Simulation summary

compound, space group, theory, remark, result
orthorhombic Ge₂AlTaO₆, Pmm2, GGA-PBEsol, doubtful, hole effective mass m_h* harmonically averaged over directions 0.695 m_0
trigonal GeSSe, P-3m1, r2SCAN+rVV10, doubtful: the gap is so narrow that the bands may be inverted, hole effective mass m_h* harmonically averaged over directions 0.506 m_0
trigonal NaKZnS₂, P3m1, GGA-PBEsol, doubtful: the gap is so narrow that the bands may be inverted, hole effective mass m_h* harmonically averaged over directions 2.003 m_0
Na2Li4AcScP4, C2/m, vdW-DF-cx, -, hole effective mass m_h* harmonically averaged over directions 0.365 m_0
tetragonal Li₂InAlSe₄, I-4, HISS, -, hole effective mass m_h* harmonically averaged over directions 0.638 m_0; G_VRH 18.39 GPa; Young's modulus E in the Hill approximation 47.70 GPa; elastic stiffness coefficient c11 53.91 GPa; elastic stiffness coefficient c12 26.58 GPa; elastic stiffness coefficient c13 34.10 GPa
Hf2TiS5Se, Cm, optB88-vdW, -, hole effective mass m_h* harmonically averaged over directions 0.306 m_0
SnSi4C5, Imm2, HISS, -, hole effective mass m_h* harmonically averaged over directions 0.535 m_0
SrCaMgPBi, Cmc21, r²SCAN, -, hole effective mass m_h* harmonically averaged over directions 0.353 m_0; largest normal-mode wavenumber at the simulation cell's Brillouin-zone center 297.5 cm^-1
K2Sn2TeSe5, P1, r²SCAN, -, hole effective mass m_h* harmonically averaged over directions 1.627 m_0
MgSeO, P213, r²SCAN, -, hole effective mass m_h* harmonically averaged over directions 1.303 m_0; G_VRH 48.89 GPa; Young's modulus E in the Hill approximation 123.2 GPa; largest normal-mode wavenumber at the simulation cell's Brillouin-zone center 560.5 cm^-1; polycrystalline Poisson's ratio ν (Hill average) 0.260; v_L (polycrystal) 5.825 km s⁻¹
monoclinic Sr₄YSc₇O₁₆, Pm, GGA-PBEsol, -, hole effective mass m_h* harmonically averaged over directions 2.000 m_0; G_VRH 83.15 GPa; Young's modulus E in the Hill approximation 210.3 GPa; largest normal-mode wavenumber at the simulation cell's Brillouin-zone center 642.0 cm^-1; mixing energy relative to SrY₂O₄ and SrSc₂O₄ in the Pnma structure 11.03 meV per atom; polycrystalline Poisson's ratio ν (Hill average) 0.265
Na2PbGeSe4, Cm, PBEsol+D3(BJ), -, hole effective mass m_h* harmonically averaged over directions 0.766 m_0